* SrTa2N4 (Pnma, No. 62): HSE06 net magnetic moment μ 0.00 μB per atom
* TiNbO3N (P1, No. 1): r²SCAN computed minimum vertical gap between the valence and conduction bands 2.49 eV
* MgNbB4 (Pmmm), (012) surface: r²SCAN surface energy per unit area 2.77 J m-2
* CdSbAs (I212121, No. 24): r²SCAN+rVV10 density ρ 6.19 g cm⁻³, signed distance to the hull of all other phases (positive above) 10 meV atom⁻¹, cohesive energy per atom 2.47 eV per atom
* Li2LaScCd2Sb4 (P-3m1, No. 164): PBEsol shear modulus 26 GPa, Young's modulus (Y) 67 GPa
* Mg2CdSb6 (I4122, No. 98): r²SCAN+rVV10 ΔHf -0.17 eV per atom
* MoAs2Te2 (P63/mmc): r²SCAN+rVV10 V/N 26.2 A^3/atom
* LiHf2S4 (Fd-3m, No. 227): r²SCAN ΔHf -1.77 eV per atom
* CaSnO3 (Pnma): DD-RSH-CAM with spin-orbit coupling computed energy by which the lowest direct gap exceeds the band gap with the DD-RSH-CAM functional 0.00 eV
* YMg3Hf12C4N12 (Fmm2, No. 42): r²SCAN ΔHf -1.64 eV per atom
* CaSc3O2N2 (Cmmm, No. 65): r²SCAN ΔHf -2.68 eV per atom
* Ta2MoCN2 (Amm2, No. 38): r²SCAN shear modulus 250 GPa, Young's modulus (Y) 609 GPa
* GeNbSbO6 (P3, No. 143): Meep, on r²SCAN+rVV10 with the gap of HSE06 extinction ratio of the wire-grid polariser at a wavelength of 193 nm 37.0 dB, wire-grid transmission for the passed polarisation at 193 nm 26 %
* CuAu3Ga2Al2Te8 (P2, No. 3): HSE06 net magnetic moment μ 0.00 μB per atom
* BaMgCdAs2 (P4/nmm, No. 129), carriers: both: HSE06 min[E_VB1(k) − E_VB2(k)] for the top two valence bands near the VBM (HSE06) 0.19 eV, e–h direction contrast at the HSE06 level 51.2, average effective mass of the heavier carrier (HSE06) 0.51 m0
* V2AlC MAX phase (P63/mmc), spin-orbit: if heavy: r²SCAN phonon-limited electrical resistivity at 300 K in the lowest-resistivity direction 13.79 uOhm cm, resistivity anisotropy ρ_max/ρ_min 4.44, phonon-limited resistivity at 77 K from the Ziman formula (r2SCAN, including any spin-orbit correction) 1.08 uOhm cm, d ln ρe-ph/dT at T = 300 K (r2SCAN, SOC-corrected where applicable) 0.458 % per K, Drude relaxation time at 300 K (r2SCAN, with any spin-orbit correction) 15.6 fs, r²SCAN intraband plasma frequency with spin-orbit coupling correction, if any 4.11 eV
* CdMn7In16O32 (Cm, No. 8): r²SCAN+U bulk modulus B0 149 GPa
* Ti3TaFe2NiIrAs4 (Pmm2), gap: own, wavelength: 365, period: 100, width: 30, height: 150: Meep, on r²SCAN with the gap of VASP's r²SCAN extinction ratio of the wire-grid polariser at a wavelength of 365 nm 47.6 dB, wire-grid transmission for the passed polarisation at 365 nm 60 %
* ScMgZr2Tc8 (P3m1, No. 156): r²SCAN bulk modulus B0 210 GPa
* ZrMoO5 (P4/nmm, No. 129): r²SCAN, of the electrons alone, at long wavelengths birefringence Δn 0.168, index of refraction 1.999
* La3BiSe3 (Pm-3m, No. 221): HSE06 computed minimum vertical gap between the valence and conduction bands 0.86 eV, computed fundamental gap including spin–orbit effects 0.35 eV
* BaLa2Hf(BO3)4 (P-1, No. 2): r²SCAN shear modulus 38 GPa, Young's modulus (Y) 102 GPa
* BaRu2O6 (P-31m, No. 162): r²SCAN density ρ 5.38 g cm⁻³, signed distance to the hull of all other phases (positive above) -36 meV atom⁻¹, cohesive energy per atom 5.17 eV per atom
* Ag4AsPSe6 (Cm, No. 8): r²SCAN computed band gap 1.01 eV
* CsIn2SbAs (Pmmn, No. 59): PBEsol shear modulus 10 GPa, Young's modulus (Y) 25 GPa
* Sr2CaPbSe4 (P4/mmm): r²SCAN+rVV10 density ρ 5.28 g cm⁻³, signed distance to the hull of all other phases (positive above) 17 meV atom⁻¹, cohesive energy per atom 4.43 eV per atom
* Mg2AgB2 (R-3m): r²SCAN bulk modulus B0 99 GPa
* Y3AlC3 (Pnma): r²SCAN V/N 15.7 A^3/atom
* LiFe2V3O8 (P4332): r²SCAN+U ΔHf -2.24 eV per atom
* BeGa2SnAs4 (I-4), carriers: electrons: a thermal average over PBEsol's bands (fitted to HSE06's, with spin-orbit coupling) m*_cond (electrons, HSE06 bands) 0.162 m0
* AgCu3O2 (R-3m, No. 166), temperature: 600, bands: hse06, doping: 21: r²SCAN's bands fitted to HSE06's (with spin-orbit coupling) band gap Eg used in the calculation (HSE06 including spin–orbit interaction, overlap counted as negative) 1.82 eV
* OsSi2 (P4/mmm): r²SCAN shear modulus 108 GPa, Young's modulus (Y) 276 GPa